crystal; space group; system; method; remark; result
ordered Zr3In0.5Al0.5; Pm-3; Ge_Al, substitution level 1/4; LDA; -; density of states within about 0.4 eV of the Fermi level 1.150 states/eV per atom
ordered Ba0.5Sr0.25Ca0.25 (110) surface; P4mm; 13.5 Å thick; r²SCAN+D3(BJ)-ATM+SOC; -; density of states within about 0.2 eV of the Fermi level 1.424 states/eV per atom
SrLaPt2As2; P-3m1; -; BEEF-vdW; -; density of states within about 0.2 eV of the Fermi level 0.263 states/eV per atom
rock-salt ScS; -; Y_Sc, substitution level 1/27; r²SCAN+D3(BJ)-ATM; -; density of states within about 0.4 eV of the Fermi level 0.494 states/eV per atom
VFe2Pt3; -; (110)-cut slab, ~8 Å slab cut parallel to {110} of the tetragonal parent structure, with Os occupying the outermost Fe sites; BEEF-vdW; -; "density of states within about 0.2 eV of the Fermi level 1.258 states/eV per atom; spin polarisation near the Fermi level 2.87 %; largest spin moment on one atom 2.690 μB"
Sc6RhAs2 (10-10) surface; P-62m; 19.0 Å thick; HSE; doubtful: it includes the strain energy of another functional's geometry; surface energy 0.8 J/m²
BaZnIn3; I4mm; In_Ba^0, pure-element reservoirs, 25-atom supercell; r²SCAN; -; formation energy 3.0 eV
TiV2Cr; P4/mmm; Cr_Ti^0, pure-element reservoirs, 32-atom supercell; r²SCAN; -; formation energy 0.4 eV
Ga2Se5; C2/m; sheet, 2 layers; HSE06+D3; -; "mean distance to the nearest neighbour 2.416 Å; height between the outermost atoms 9.826 Å; mean spacing of the layers 6.394 Å"
AgRu (11-20) surface; R-3m; 8.1 Å thick; r²SCAN; -; density of states within about 0.2 eV of the Fermi level 1.240 states/eV per atom
Mg3Ga; Pm-3m; -; r²SCAN+SOC; -; "density of states within about 0.2 eV of the Fermi level 0.360 states/eV per atom; mean Fermi velocity 10.40 10⁵ m/s"
ordered Cs1.5Rb0.5S; P-4m2; V_S^0, 24-atom simulation cell; HSE; -; "calculated widest gap near the Fermi level 1.724 eV; calculated gap between filled and empty levels 0.972 eV"